With DFT-r2SCAN, we obtain for ScTaO4 [P21/c] a high-frequency dielectric constant of 4.85, a min. optical phonon freq. (Γ point) of 74 cm^-1, a highest Γ-point phonon frequency including LO–TO splitting of 865 cm^-1, a mean infrared-active phonon frequency of 99 cm^-1 and a lowest principal value of static ε_r of 32.3.
Calculations on a PtSiS(511) slab [#198] with DFT-r2SCAN (remark: may be polar) yield a surface energy γ of 1.58 J/m2.